DFT results

monoclinic W3TiN4 [Pm, no. 6] by PBEsol+DMFT -> maximum long-time d-shell magnetic moment in the paramagnetic phase 0.000 μ_B, maximum equal-time d-shell moment 1.400 μ_B, quasiparticle mass enhancement 1.008
tetragonal HfNbAs [P4/nmm, no. 129] by PBEsol+DMFT -> maximum long-time d-shell magnetic moment in the paramagnetic phase 0.039 μ_B, maximum equal-time d-shell moment 1.697 μ_B, quasiparticle mass enhancement 1.043
GeMoO4 [I41md] by PBEsol+DMFT -> maximum long-time d-shell magnetic moment in the paramagnetic phase 1.701 μ_B, maximum equal-time d-shell moment 2.147 μ_B
tetragonal LaTi2In3 [P4/mmm, no. 123] by PBEsol+DMFT -> maximum long-time d-shell magnetic moment in the paramagnetic phase 0.549 μ_B, maximum equal-time d-shell moment 1.756 μ_B, quasiparticle mass enhancement 1.367
rhombohedral MnCo2Zn4 [R-3m, no. 166] by PBEsol+DMFT -> maximum long-time d-shell magnetic moment in the paramagnetic phase 3.321 μ_B, maximum equal-time d-shell moment 3.497 μ_B
orthorhombic Mg5TiSn2 [C222, no. 21] by PBEsol+DMFT -> maximum long-time d-shell magnetic moment in the paramagnetic phase 0.950 μ_B, maximum equal-time d-shell moment 1.980 μ_B, quasiparticle mass enhancement 1.560
Ca5VO6 [C2/m], +1% uniaxial strain along [010] by PBEsol+DMFT (remark: not the ground state) -> maximum long-time d-shell magnetic moment in the paramagnetic phase 2.937 μ_B, maximum equal-time d-shell moment 3.005 μ_B
A15 V3Ir, +3.6% equibiaxial strain in (111) by PBEsol+DMFT -> maximum long-time d-shell magnetic moment in the paramagnetic phase 0.167 μ_B, maximum equal-time d-shell moment 1.869 μ_B, quasiparticle mass enhancement 1.249
cubic ZrFe4Au [F-43m, no. 216], -0.5% equibiaxial strain in (001) by PBEsol+DMFT -> maximum long-time d-shell magnetic moment in the paramagnetic phase 1.608 μ_B, maximum equal-time d-shell moment 2.280 μ_B, quasiparticle mass enhancement 3.816
monoclinic CaNb2O6 (calcium metaniobate) [C2/m, no. 12] by PBEsol+DMFT -> maximum long-time d-shell magnetic moment in the paramagnetic phase 0.055 μ_B, maximum equal-time d-shell moment 1.368 μ_B
PdNiGe [P4/nmm] by PBEsol+DMFT -> maximum long-time d-shell magnetic moment in the paramagnetic phase 0.018 μ_B, maximum equal-time d-shell moment 0.970 μ_B, quasiparticle mass enhancement 1.135
NiCuAs [P4/nmm] by PBEsol+DMFT -> maximum long-time d-shell magnetic moment in the paramagnetic phase 0.093 μ_B, maximum equal-time d-shell moment 0.983 μ_B, quasiparticle mass enhancement 1.227
tetragonal SrMnRuP2 [I-4m2, no. 119] by PBEsol+DMFT (remark: not the ground state) -> maximum long-time d-shell magnetic moment in the paramagnetic phase 1.091 μ_B, maximum equal-time d-shell moment 2.184 μ_B, quasiparticle mass enhancement 1.925
TiSnS2Se2 [Imm2], on the lattice of ZrSnS2Se2 by PBEsol+DMFT -> maximum long-time d-shell magnetic moment in the paramagnetic phase 0.004 μ_B, maximum equal-time d-shell moment 1.429 μ_B
tetragonal Ni8Sn [I4/mmm, no. 139] by PBEsol+DMFT -> maximum long-time d-shell magnetic moment in the paramagnetic phase 0.241 μ_B, maximum equal-time d-shell moment 1.024 μ_B, quasiparticle mass enhancement 2.004
tetragonal FePd (iron palladium) [I4_1/amd, no. 141], +1% equibiaxial strain in (001) by PBEsol+DMFT -> maximum long-time d-shell magnetic moment in the paramagnetic phase 2.772 μ_B, maximum equal-time d-shell moment 2.911 μ_B
tetragonal FePt3 [I4/mmm, no. 139] by PBEsol+DMFT -> maximum long-time d-shell magnetic moment in the paramagnetic phase 2.814 μ_B, maximum equal-time d-shell moment 2.978 μ_B
monoclinic MnRuP4 [P2/m, no. 10] by PBEsol+DMFT -> maximum long-time d-shell magnetic moment in the paramagnetic phase 1.087 μ_B, maximum equal-time d-shell moment 2.059 μ_B, quasiparticle mass enhancement 2.280
Ru3Ir2Ag [P3m1] by PBEsol+DMFT -> maximum long-time d-shell magnetic moment in the paramagnetic phase 0.172 μ_B, maximum equal-time d-shell moment 1.601 μ_B, quasiparticle mass enhancement 1.151
hexagonal TaVB4 [P6/mmm, no. 191], (1,1) superlattice by PBEsol+DMFT -> maximum long-time d-shell magnetic moment in the paramagnetic phase 0.222 μ_B, maximum equal-time d-shell moment 1.795 μ_B, quasiparticle mass enhancement 1.173
tetragonal Mg4RhNi [I422, no. 97] by PBEsol+DMFT -> maximum long-time d-shell magnetic moment in the paramagnetic phase 0.046 μ_B, maximum equal-time d-shell moment 0.886 μ_B, quasiparticle mass enhancement 1.102
VMoSb4 [Cm] by PBEsol+DMFT -> maximum long-time d-shell magnetic moment in the paramagnetic phase 0.473 μ_B, maximum equal-time d-shell moment 1.991 μ_B, quasiparticle mass enhancement 1.341
rhombohedral VSn2S3Se3 [R3, no. 146] by PBEsol+DMFT -> maximum long-time d-shell magnetic moment in the paramagnetic phase 0.399 μ_B, maximum equal-time d-shell moment 1.834 μ_B, quasiparticle mass enhancement 1.277
orthorhombic Ag2CdVS2Te2 [Fmm2, no. 42] by PBEsol+DMFT -> maximum long-time d-shell magnetic moment in the paramagnetic phase 1.385 μ_B, maximum equal-time d-shell moment 2.135 μ_B, quasiparticle mass enhancement 2.536